Relaxed structures from a DFT study of these cases:
- C on O's site with added H near the interface of amorphous HfO2 on amorphous InGaZn4O7
- C on O's site near the interface of amorphous HfO2 on amorphous InGaZn4O7

They can include metastable forms and reference structures, such as a clean host or a free molecule. Learned potentials proposed many of the starting structures, and made any amorphous part.

A periodic cell (CGa11HHf40In11O156Zn44, charge +2, net moment 1 μB), relaxed in r2SCAN:
264
Lattice="11 0 0 0 11 0 0 0 26.5684" pbc="T T T"
O 4.358 8.505 0.159
O 10.938 7.059 0.552
O 2.844 6.409 0.744
In 1.533 2.457 0.793
O 9.721 9.44 0.901
O 6.734 8.89 0.973
Zn 0.169 10.726 1.028
Zn 7.342 7.05 1.094
O 6.213 5.479 1.309
Zn 5.905 1.706 1.414
O 1.181 4.389 1.409
Zn 2.834 8.326 1.456
O 5.142 10.902 1.534
In 7.976 10.438 1.585
O 1.827 9.902 1.65
Zn 4.486 5.964 1.938
O 10.905 1.501 1.964
Zn 3.33 0.013 2.199
Zn 10.256 7.948 2.178
O 7.802 1.355 2.319
O 2.621 1.845 2.495
O 5.447 3.182 2.552
O 8.947 3.991 2.578
Zn 5.49 9.117 2.575
Ga 9.339 2.224 2.739
Zn 6.983 4.273 2.661
O 8.524 7.14 2.734
Zn 1.683 5.562 2.759
O 4.222 7.706 2.885
O 3.447 5.267 3.519
O 0.229 6.518 3.599
O 7.052 9.876 3.606
Zn 0.994 1.591 3.658
In 3.826 3.105 3.769
In 9.223 5.548 3.956
O 10.253 9.132 4.017
O 4.063 10.561 4.053
Zn 8.219 8.492 4.197
Zn 5.897 0.198 4.486
O 10.031 1.741 4.47
O 7.26 4.903 4.569
Ga 3.676 6.947 4.598
O 2.237 8.317 4.676
Ga 0.428 7.938 4.824
O 5.218 2.034 5.021
O 1.989 3.016 4.958
Zn 10.151 10.827 5.006
O 1.296 0.218 5.24
Ga 2.779 10.016 5.184
Zn 6.546 3.363 5.42
Zn 1.187 4.734 5.581
O 10.246 4.771 5.697
O 8.38 7.307 5.731
O 5.14 7.396 5.652
O 2.593 5.961 5.986
Zn 6.599 6.137 6.01
Zn 9.677 2.874 6.09
Ga 1.632 1.76 6.319
O 8.947 10.465 6.46
O 6.107 10.902 6.513
O 0.275 7.627 6.623
O 5.403 4.459 6.748
Zn 5.292 9.017 6.725
O 7.857 2.466 6.78
Zn 4.95 1.504 6.852
O 3.35 9.511 6.917
Zn 8.266 8.775 7.103
Ga 7.719 0.622 7.199
O 0.253 2.508 7.194
In 9.699 6.247 7.229
Zn 2.123 7.57 7.215
O 3.07 1.281 7.345
Zn 3.769 5.192 7.374
O 7.677 5.559 7.764
H 0.157 0.034 7.88
O 6.534 8.605 8.183
In 6.694 3.836 8.367
C 0.295 10.079 8.431
Ga 3.102 10.743 8.418
O 3.356 6.871 8.534
O 5.437 2.153 8.614
O 8.974 7.729 8.644
O 1.478 9.735 8.673
Zn 0.66 3.601 8.783
O 2.616 4.171 8.793
O 10.707 5.291 8.801
O 7.929 0.403 9.037
Zn 3.581 2.57 9.274
In 7.048 6.799 9.388
Zn 4.287 8.159 9.602
O 4.403 10.082 9.556
In 9.986 9.073 9.849
O 2.602 0.946 9.941
O 5.482 5.235 9.905
Zn 9.175 1.601 10.015
In 6.731 9.87 9.971
O 0.01 2.359 10.116
O 7.731 3.171 10.229
In 3.144 5.612 10.298
Zn 6.221 1.91 10.446
Ga 10.272 6.055 10.395
O 10.401 10.976 10.711
O 0.176 7.609 10.755
O 5.931 8.029 10.787
Ga 1.02 0.821 10.913
O 8.426 6.217 10.912
O 4.39 2.707 11.088
O 3.423 7.516 11.297
O 8.414 9.262 11.315
O 6.116 0.29 11.377
Zn 5.434 4.274 11.534
In 3.927 10.986 11.546
Zn 8.4 4.387 11.643
O 10.487 4.787 11.74
Zn 1.695 8.32 11.797
O 1.891 10.277 11.897
Zn 10.666 2.912 12.004
O 2.484 4.795 12.141
Zn 9.278 10.761 12.312
O 9.072 1.749 12.411
Zn 2.91 2.789 12.392
Zn 8.198 7.606 12.373
Ga 4.934 7.873 12.529
O 1.159 1.823 12.613
Zn 0.765 5.486 13.039
O 4.835 9.661 13.072
Zn 6.439 10.934 13.257
O 3.942 1.137 13.353
O 5.244 4.231 13.408
O 1.241 7.324 13.43
O 6.551 7.284 13.393
O 8.205 4.276 13.578
Zn 1.177 10.94 13.695
O 10.328 10.099 13.819
Zn 3.539 5.215 13.917
O 9.235 6.892 13.946
Ga 8.342 2.458 13.989
O 4.021 7.127 13.992
O 6.653 1.753 14.056
Zn 6.568 5.404 14.059
Zn 10.626 8.188 14.185
O 7.588 9.787 14.268
O 2.938 3.267 14.375
O 10.939 4.368 14.56
Zn 3.976 10.559 14.639
Hf 4.876 2.408 14.756
O 2.284 9.71 14.831
Hf 1.185 2.835 15.132
Hf 2.423 7.61 15.186
O 9.501 1.7 15.273
Hf 9.282 5.38 15.323
Hf 6.999 8.12 15.379
O 1.208 0.911 15.473
Hf 9.104 10.551 15.484
O 2.646 5.684 15.73
O 7.264 6.104 15.751
O 0.522 7.724 15.915
O 4.764 0.761 16.027
O 4.995 3.803 16.18
O 8.149 3.86 16.194
O 8.711 8.548 16.218
O 7.665 0.485 16.602
O 5.868 9.03 16.745
O 10.586 10.029 16.677
O 1.79 3.321 16.905
O 2.993 8.634 16.927
Hf 1.57 10.286 16.854
O 5.074 6.282 17.099
O 9.772 6.022 17.165
Hf 8.746 2.214 17.267
Hf 3.339 4.778 17.386
Hf 6.528 4.756 17.424
Hf 10.357 7.956 17.542
Hf 5.871 0.062 17.629
O 1.969 0.743 18.094
O 10.218 3.528 18.096
Hf 4.437 7.84 18.095
O 10.082 1.015 18.324
O 7.203 2.863 18.333
O 0.848 9.095 18.505
Hf 0.847 2.285 18.577
O 4.894 4.257 18.661
O 2.954 6.352 18.663
O 7.627 5.863 18.777
O 4.698 9.858 18.817
O 8.933 8.619 18.965
O 7.362 0.197 19.067
O 5.077 1.462 19.19
Hf 9.521 5.148 19.23
O 2.266 3.836 19.262
O 0.176 6.702 19.303
Hf 9.214 10.613 19.608
O 5.577 7.448 19.821
Hf 4.138 3.198 20.163
Hf 7.123 1.972 20.332
Hf 1.721 5.603 20.292
Hf 7.635 7.664 20.273
O 8.588 3.604 20.394
Hf 1.067 8.776 20.428
O 0.551 1.954 20.532
Hf 4.338 10.912 20.494
O 2.38 10.288 20.594
O 10.858 4.629 20.801
O 8.887 1.101 20.882
O 8.886 6.357 20.998
O 10.793 10.273 20.972
O 2.541 7.488 21.055
O 3.31 1.599 21.156
O 5.846 3.355 21.173
O 3.475 4.866 21.347
O 8.258 9.49 21.275
O 6.087 0.494 21.453
Hf 9.931 2.721 21.598
Hf 4.675 7.278 21.691
O 4.695 9.368 21.817
Hf 1.556 0.718 21.866
O 10.92 7.847 22.041
O 6.681 7.912 22.168
O 1.313 5.717 22.458
Hf 10.095 5.88 22.585
O 7.816 2.478 22.714
O 5.746 5.809 22.654
Hf 6.549 9.971 22.687
O 1.577 2.959 22.849
Hf 9.899 9.771 22.852
O 10.779 1.015 22.978
Hf 6.477 3.987 23.039
O 1.432 9.64 22.956
Hf 2.791 4.383 23.242
O 10.215 3.862 23.254
O 3.652 7.307 23.447
Hf 1.608 7.594 23.35
O 8.217 5.388 23.532
O 4.558 3.358 23.643
O 8.255 10.764 23.569
O 2.479 0.793 23.726
O 8.885 8.101 23.723
Hf 7.063 7.023 24.104
O 5.686 0.522 24.253
Hf 0.388 2.365 24.511
O 10.98 6.66 24.504
O 6.074 8.846 24.518
Hf 7.712 1.383 24.651
O 10.695 9.672 24.79
Hf 4.053 1.73 24.86
O 2.463 5.582 24.874
Hf 1.793 10.328 24.947
O 7.099 3.446 25.028
Zn 9.031 4.047 24.955
O 9.475 1.982 25.186
O 2.102 8.331 25.228
O 5.57 6.028 25.277
O 2.312 2.882 25.419
Hf 3.869 7.053 25.498
Hf 9.85 8.039 25.636
O 10.885 4.042 25.722
O 3.609 10.91 25.813
O 8.163 6.995 25.907
O 0.844 0.817 26.032
Hf 5.518 10.079 26.098
O 7.225 0.31 26.339
Zn 5.839 4.295 26.303
Hf 1 5.578 26.312
O 4.969 2.53 26.431

A periodic cell (CGa11HHf40In11O156Zn44, charge +3), relaxed in r2SCAN:
264
Lattice="11 0 0 0 11 0 0 0 26.5684" pbc="T T T"
O 4.378 8.546 0.142
O 10.98 7.056 0.529
O 2.945 6.417 0.644
In 1.55 2.428 0.843
O 9.747 9.425 0.914
O 6.766 8.899 0.95
Zn 7.329 7.048 1.061
Zn 0.198 10.714 1.061
O 6.192 5.489 1.31
Zn 5.918 1.715 1.424
Zn 2.839 8.292 1.429
O 1.314 4.39 1.451
In 8.001 10.443 1.557
O 5.166 10.905 1.552
O 1.833 9.858 1.673
Zn 4.44 5.978 1.921
O 10.92 1.489 2.035
Zn 10.27 7.886 2.156
Zn 3.343 10.957 2.201
O 7.817 1.342 2.318
O 2.672 1.766 2.48
Zn 5.517 9.107 2.529
O 5.493 3.149 2.627
O 8.94 3.989 2.599
Zn 6.977 4.309 2.647
Ga 9.339 2.223 2.744
O 8.505 7.131 2.726
O 4.233 7.743 2.881
Zn 1.538 5.101 3.184
O 3.511 5.324 3.547
O 0.182 6.483 3.601
O 7.042 9.894 3.614
Zn 1.011 1.7 3.734
In 3.777 3.133 3.707
In 9.203 5.553 3.955
O 10.22 9.102 4.022
O 4.034 10.542 4.105
Zn 8.187 8.48 4.163
O 1.742 3.414 4.398
Zn 5.844 0.194 4.473
O 9.938 1.745 4.517
O 7.226 4.937 4.583
Ga 3.655 6.95 4.566
O 2.213 8.282 4.689
Ga 0.405 7.892 4.809
Zn 10.011 10.825 4.867
O 5.114 2.06 5.044
O 1.26 0.235 5.176
Ga 2.719 9.995 5.179
Zn 6.424 3.412 5.372
O 10.123 4.842 5.74
O 5.041 7.402 5.73
O 8.296 7.375 5.771
Zn 1.128 4.51 5.883
Zn 9.585 2.965 6.033
Zn 6.571 6.195 6.001
O 2.497 5.897 6.071
O 8.86 10.552 6.413
O 6.008 10.905 6.529
O 0.242 7.679 6.623
Ga 1.202 1.235 6.772
Zn 4.793 1.476 6.825
O 7.797 2.516 6.781
O 5.402 4.553 6.767
Zn 5.223 9.022 6.778
O 0.43 2.866 6.962
O 3.196 9.443 6.973
Zn 8.234 8.858 7.089
Ga 7.609 0.677 7.176
In 9.677 6.333 7.225
Zn 2.094 7.526 7.205
O 2.956 1.188 7.4
Zn 3.746 5.229 7.405
O 7.7 5.629 7.834
H 10.235 10.717 8.029
C 0.323 10.846 7.956
O 6.552 8.614 8.189
In 6.67 3.876 8.334
O 5.392 2.179 8.543
Ga 3.011 10.631 8.468
O 9.114 7.94 8.631
O 1.024 10.015 8.585
O 3.266 6.881 8.661
Zn 0.656 3.616 8.809
O 2.605 4.155 8.848
O 10.72 5.309 8.752
O 7.876 0.435 9.012
Zn 3.531 2.511 9.23
In 7.078 6.826 9.43
O 4.319 9.993 9.578
Zn 4.294 8.08 9.737
O 5.486 5.238 9.899
O 2.562 0.881 9.957
Zn 9.086 1.606 10.049
O 10.969 2.266 10.016
In 10.158 8.951 10.042
In 6.806 9.838 9.986
O 7.672 3.186 10.19
Zn 6.184 1.862 10.341
In 3.132 5.56 10.36
Ga 10.351 5.988 10.382
O 10.373 10.88 10.625
O 0.386 7.473 10.777
O 5.976 8.041 10.784
Ga 0.982 0.731 10.907
O 8.525 6.236 10.868
O 4.349 2.654 11.038
O 6.141 0.276 11.326
O 8.46 9.183 11.361
Zn 5.417 4.207 11.477
O 3.558 7.357 11.526
In 3.911 10.989 11.506
Zn 8.411 4.39 11.57
O 10.526 4.705 11.686
O 1.833 10.191 11.886
Zn 10.667 2.853 11.969
Zn 1.836 8.246 11.957
O 2.43 4.736 12.165
O 9.057 1.679 12.301
Zn 9.278 10.723 12.304
Zn 2.886 2.715 12.381
Zn 8.297 7.55 12.479
O 1.121 1.734 12.564
Ga 5.049 7.879 12.643
O 4.766 9.684 12.929
Zn 0.652 5.503 13.093
Zn 6.395 10.882 13.23
O 3.93 1.111 13.313
O 5.13 4.213 13.337
O 6.61 7.066 13.292
O 8.207 4.167 13.467
O 1.424 7.238 13.566
Zn 1.083 10.827 13.699
O 9.522 6.715 13.803
O 10.215 9.966 13.821
Ga 8.338 2.363 13.94
Zn 3.426 5.057 13.906
O 6.616 1.724 13.972
Zn 6.585 5.213 13.972
Zn 10.732 8.117 14.308
O 7.272 9.575 14.299
O 2.878 3.138 14.377
O 10.92 4.232 14.493
O 4.488 7.641 14.523
Zn 3.972 10.51 14.613
Hf 4.854 2.351 14.743
O 2.272 9.682 14.82
Hf 1.115 2.708 15.115
O 9.446 1.573 15.2
Hf 9.286 5.284 15.274
Hf 2.578 7.662 15.327
O 1.092 0.796 15.446
Hf 8.832 10.297 15.444
Hf 6.546 7.86 15.493
O 2.786 5.666 15.605
O 7.299 5.939 15.613
O 4.73 0.759 16.005
O 0.635 7.871 16.047
O 8.169 3.749 16.116
O 4.981 3.844 16.097
O 8.499 8.349 16.151
O 7.581 0.453 16.539
O 10.357 9.963 16.661
O 1.76 3.275 16.854
O 5.801 9.143 16.867
Hf 1.391 10.214 16.851
O 9.817 5.974 17.042
O 5.389 6.578 17.008
O 2.958 8.722 17.056
Hf 8.742 2.106 17.209
Hf 3.301 4.664 17.314
Hf 6.583 4.737 17.372
Hf 10.207 7.933 17.51
Hf 5.84 0.086 17.654
O 1.893 0.69 18.037
O 10.222 3.485 18.035
Hf 4.481 7.916 18.162
O 10.105 0.997 18.315
O 7.224 2.865 18.279
O 2.992 6.298 18.463
Hf 0.833 2.256 18.576
O 4.898 4.311 18.556
O 0.612 9.167 18.576
O 7.688 5.812 18.698
O 8.845 8.627 18.938
O 4.713 9.89 18.922
O 7.413 0.251 19.018
O 5.08 1.502 19.189
O 2.291 3.833 19.189
Hf 9.554 5.093 19.187
O 0.157 6.634 19.195
Hf 9.255 10.598 19.605
O 5.615 7.428 19.826
Hf 4.177 3.245 20.127
Hf 1.744 5.647 20.184
Hf 7.162 1.99 20.303
Hf 7.654 7.678 20.3
O 8.617 3.596 20.364
Hf 1.104 8.859 20.45
O 0.566 1.99 20.54
Hf 4.356 10.979 20.549
O 2.388 10.376 20.601
O 10.887 4.631 20.783
O 2.628 7.527 20.813
O 8.908 1.104 20.87
O 8.912 6.352 20.958
O 10.807 10.338 21.01
O 5.885 3.402 21.129
O 3.326 1.691 21.16
O 3.502 4.916 21.26
O 8.287 9.501 21.273
O 6.13 0.529 21.451
Hf 9.931 2.725 21.618
Hf 4.682 7.329 21.685
O 4.703 9.415 21.846
Hf 1.573 0.788 21.891
O 10.941 7.897 22.013
O 6.691 7.95 22.171
O 1.356 5.806 22.366
Hf 10.143 5.88 22.524
O 5.741 5.844 22.639
O 7.854 2.522 22.698
Hf 6.568 10.007 22.705
O 1.634 3.035 22.898
Hf 9.907 9.823 22.865
O 10.805 1.08 22.998
Hf 6.504 4.029 23.012
O 1.474 9.672 22.954
Hf 2.842 4.488 23.175
O 10.254 3.902 23.253
O 3.597 7.305 23.386
Hf 1.561 7.63 23.399
O 8.238 5.43 23.483
O 4.579 3.413 23.638
O 8.27 10.826 23.561
O 2.499 0.844 23.74
O 8.871 8.181 23.743
Hf 7.092 7.05 24.096
O 5.699 0.556 24.255
Hf 0.426 2.431 24.546
O 10.973 6.686 24.461
O 6.058 8.864 24.512
Hf 7.73 1.439 24.66
O 2.454 5.621 24.831
O 10.73 9.678 24.783
Hf 4.063 1.8 24.874
Zn 9.066 4.113 24.948
O 7.13 3.501 25.002
Hf 1.818 10.372 24.955
O 9.494 2.037 25.188
O 2.127 8.375 25.24
O 5.599 6.065 25.26
O 2.335 2.887 25.502
Hf 3.902 7.103 25.457
Hf 9.872 8.043 25.627
O 10.914 4.085 25.752
O 3.624 10.967 25.828
O 8.195 6.977 25.898
O 0.838 0.824 26.057
Hf 5.524 10.122 26.085
O 7.246 0.336 26.332
Zn 5.861 4.337 26.276
O 5.028 2.562 26.439
Hf 1.095 5.569 26.389

A periodic cell (CGa11HHf40In11O156Zn44, charge +1), relaxed in r2SCAN:
264
Lattice="11 0 0 0 11 0 0 0 26.5684" pbc="T T T"
O 4.375 8.579 0.136
O 2.942 6.439 0.642
O 10.961 7.086 0.559
In 1.523 2.479 0.821
O 6.763 8.916 0.917
O 9.722 9.456 0.912
Zn 0.163 10.758 1.032
Zn 7.327 7.067 1.081
O 6.177 5.52 1.33
Zn 5.913 1.748 1.412
O 1.298 4.436 1.449
Zn 2.821 8.323 1.414
O 5.167 10.935 1.527
O 1.828 9.91 1.572
In 7.975 10.466 1.568
Zn 4.42 6.001 1.941
O 10.894 1.54 1.997
Zn 3.326 0 2.157
Zn 10.22 7.91 2.179
O 7.803 1.378 2.317
O 2.67 1.817 2.44
Zn 5.49 9.111 2.487
O 5.456 3.193 2.588
O 8.9 4.041 2.628
Ga 9.32 2.277 2.738
Zn 6.938 4.348 2.701
O 8.464 7.161 2.773
O 4.194 7.769 2.873
Zn 1.52 5.117 3.193
O 3.492 5.356 3.581
O 0.148 6.452 3.636
O 7.022 9.886 3.563
Zn 1.021 1.766 3.691
In 3.773 3.156 3.712
In 9.151 5.585 4.026
O 10.234 9.083 3.983
O 4.014 10.541 4.03
Zn 8.151 8.518 4.241
Zn 5.816 0.186 4.409
O 1.746 3.458 4.39
O 9.971 1.803 4.476
O 7.177 4.95 4.64
Ga 3.629 6.979 4.586
O 2.185 8.291 4.673
Zn 10.171 10.871 4.738
Ga 0.399 7.867 4.811
O 1.298 0.25 5.022
O 5.107 2.066 5.019
Ga 2.744 9.996 5.165
Zn 6.402 3.415 5.461
O 5.048 7.372 5.702
O 10.091 4.814 5.785
O 8.338 7.356 5.824
Zn 1.123 4.512 5.904
Zn 9.589 2.916 6.073
Zn 6.546 6.181 6.114
O 8.843 10.539 6.116
O 2.391 5.99 6.165
O 5.965 10.829 6.42
O 0.054 7.762 6.623
Ga 1.164 1.124 6.708
O 7.761 2.451 6.747
Zn 4.709 1.37 6.752
Zn 5.286 8.958 6.81
O 0.457 2.824 6.932
O 5.372 4.535 6.865
Zn 9.211 8.886 6.95
O 3.24 9.452 6.934
Ga 7.599 0.561 6.997
In 9.549 6.234 7.284
O 2.914 1.153 7.369
Zn 3.724 5.341 7.448
Zn 2.001 7.674 7.352
H 10.326 10.569 7.717
O 7.655 5.516 7.94
C 0.33 10.88 7.968
In 6.585 3.7 8.435
O 6.229 8.329 8.398
O 5.247 2.066 8.503
O 1.102 9.717 8.539
Ga 2.825 10.595 8.481
Zn 0.713 3.805 8.701
O 3.327 6.999 8.722
O 7.674 0.313 8.802
O 10.743 5.47 8.758
O 9.163 8.335 8.789
O 2.643 4.198 8.877
Zn 3.377 2.448 9.257
Ga 0.319 0.997 9.561
In 6.843 6.554 9.579
Zn 4.552 8.296 9.658
O 4.23 10.253 9.655
Zn 5.72 0.711 9.769
O 2.174 0.917 9.899
O 10.713 2.663 9.891
In 7.551 9.441 9.901
O 5.377 5.027 10.001
In 10.683 9.05 10.17
O 7.407 3.19 10.411
In 3.288 5.617 10.397
O 10.098 0.031 10.542
Zn 8.336 1.409 10.477
Ga 10.359 5.97 10.466
O 0.57 7.311 10.809
O 8.506 6.148 10.862
O 6.206 8.064 10.924
O 4.195 2.195 11.066
O 6.904 0.121 11.175
Zn 5.631 3.503 11.382
O 3.722 7.392 11.544
O 8.919 8.961 11.527
In 3.362 0.06 11.581
Zn 8.494 4.317 11.644
Zn 10.777 2.7 11.845
O 10.532 4.657 11.754
O 1.58 9.968 11.93
Zn 1.977 8.107 12.039
O 2.459 4.744 12.137
O 9.097 1.698 12.371
Zn 2.809 2.737 12.411
Zn 9.441 10.701 12.352
Zn 8.291 7.434 12.522
Ga 5.164 8.04 12.598
O 4.784 9.853 12.635
O 1.073 1.913 12.985
Zn 6.439 10.867 13.035
Zn 0.666 5.462 13.128
O 5.174 4.059 13.207
O 6.548 7.054 13.398
O 3.741 1.025 13.473
O 8.216 4.165 13.556
O 1.449 7.184 13.649
Zn 1.071 10.916 13.694
Zn 3.524 5.025 13.804
O 6.582 1.676 13.891
O 9.55 6.709 13.857
O 10.237 10.003 13.942
Ga 8.304 2.345 13.952
Zn 6.519 5.142 13.971
Zn 10.76 8.138 14.303
O 7.212 9.612 14.321
O 2.949 3.219 14.439
O 10.959 4.312 14.636
O 4.527 8.159 14.606
Zn 4.092 10.31 14.594
Hf 4.825 2.263 14.734
O 2.22 9.761 14.866
Hf 1.122 2.702 15.02
O 9.382 1.573 15.235
Hf 9.283 5.293 15.312
Hf 2.59 7.745 15.354
O 3.05 5.779 15.506
Hf 6.551 7.875 15.522
Hf 8.794 10.314 15.454
O 1.002 0.856 15.609
O 7.272 5.926 15.612
O 4.766 0.693 16.031
O 5.068 3.807 16.073
O 0.655 7.902 16.087
O 8.184 3.773 16.199
O 8.496 8.349 16.15
O 7.569 0.473 16.58
O 10.303 9.976 16.711
O 1.827 3.317 16.835
Hf 1.361 10.268 16.875
O 5.378 6.581 17.005
O 5.868 9.119 16.986
O 9.8 6.005 17.098
O 2.947 8.76 17.117
Hf 8.753 2.108 17.237
Hf 3.359 4.663 17.205
Hf 6.6 4.737 17.372
Hf 10.19 7.974 17.51
Hf 5.848 0.077 17.677
O 1.95 0.691 18.104
O 10.244 3.508 18.067
Hf 4.478 7.925 18.177
O 10.143 1.02 18.326
O 7.242 2.876 18.328
O 2.98 6.266 18.404
Hf 0.898 2.292 18.528
O 4.894 4.3 18.529
O 0.542 9.237 18.624
O 7.684 5.838 18.738
O 8.827 8.644 18.948
O 7.451 0.265 19.047
O 4.71 9.89 18.966
O 5.096 1.504 19.216
O 2.307 3.821 19.219
Hf 9.569 5.117 19.183
O 0.189 6.687 19.231
Hf 9.304 10.613 19.591
O 5.612 7.417 19.838
Hf 4.185 3.246 20.103
Hf 1.788 5.66 20.13
Hf 7.187 1.999 20.323
Hf 7.655 7.669 20.283
O 8.63 3.628 20.394
O 0.601 2.005 20.521
Hf 1.107 8.844 20.453
O 2.402 10.359 20.627
Hf 4.366 10.986 20.571
O 2.679 7.542 20.741
O 10.91 4.651 20.777
O 8.948 1.121 20.871
O 8.94 6.376 20.96
O 10.838 10.351 21.037
O 5.89 3.421 21.126
O 3.338 1.696 21.178
O 3.531 4.951 21.247
O 8.317 9.51 21.295
O 6.151 0.528 21.462
Hf 9.982 2.742 21.584
Hf 4.685 7.346 21.688
Hf 1.579 0.79 21.869
O 4.722 9.423 21.871
O 10.943 7.925 22.046
O 6.709 7.947 22.162
O 1.374 5.854 22.354
Hf 10.171 5.88 22.497
O 7.837 2.522 22.701
O 5.731 5.864 22.673
Hf 6.604 10.002 22.695
O 1.651 3.095 22.891
Hf 9.907 9.846 22.867
O 10.817 1.106 22.986
Hf 6.509 4.044 23.002
O 1.512 9.679 22.989
O 10.265 3.913 23.24
Hf 2.864 4.538 23.157
O 3.585 7.333 23.389
Hf 1.547 7.649 23.44
O 8.252 5.451 23.469
O 4.587 3.435 23.632
O 8.28 10.851 23.572
O 2.456 0.893 23.755
O 8.852 8.221 23.776
Hf 7.099 7.057 24.101
O 5.703 0.578 24.259
Hf 0.452 2.449 24.519
O 10.961 6.698 24.489
O 6.063 8.874 24.504
Hf 7.735 1.47 24.651
O 2.449 5.653 24.828
O 10.736 9.69 24.791
Hf 4.061 1.827 24.86
Zn 9.083 4.132 24.932
O 7.139 3.537 25.002
Hf 1.819 10.393 24.974
O 9.504 2.067 25.167
O 5.6 6.092 25.281
O 2.116 8.386 25.277
O 2.35 2.916 25.503
Hf 3.905 7.128 25.461
Hf 9.856 8.069 25.644
O 10.934 4.101 25.748
O 3.631 10.99 25.81
O 8.196 6.971 25.913
O 0.828 0.86 26.041
Hf 5.536 10.15 26.063
O 7.254 0.362 26.328
Zn 5.872 4.364 26.288
O 5.039 2.587 26.417
Hf 1.082 5.614 26.384
